DFT results

bare (100) face of TiN, RuO4 adsorbed on a full inhibitor layer of trimethoxy(propyl)silane (bound by Si(nPr)(OMe)3 → SiC5H13O2* + CH3O*; 1.7 per nm²), supercell area of 1.78 nm² by r2SCAN+rVV10 → shortest distance from the molecule's O to the surface's Ti 1.79 angstrom, z(Ru, precursor) − z(top heavy atom, undisturbed layer) -0.6 angstrom, q_Bader of the adsorbed molecule -1.40 e
bare C54 TiSi2(001) surface, MoO2Cl2 adsorbed on a full inhibitor layer of 3-hexyne (bound by hexyne → C6H9* + H*; 2.6 per nm²), supercell area of 1.57 nm² by r2SCAN+rVV10 (remark: the slab has a lower form) → shortest distance from the molecule's O to the surface's Ti 1.92 angstrom, shortest distance from the molecule's Mo to the surface's Si 2.40 angstrom, z(Mo, precursor) − z(top heavy atom, undisturbed layer) -1.5 angstrom, q_Bader of the adsorbed molecule -2.12 e